crystal, space group, case, functional, remark, isotropic ²⁷Al hyperfine coupling a [MHz], axial ²⁷Al hyperfine coupling b (A∥ = a + 2b) [MHz]
alpha-Al2O3, R-3c, "interstitial Fe, charge 0, spin 1, about S6 symmetry, nucleus: Al with 6 O at 1.85 to 1.98 Å, 2.79 Å from the atom with the most spin, mean of 6 alike", PBEsol on HSE06 geometries, the isotropic part lacks core polarization, -1.30, 0.84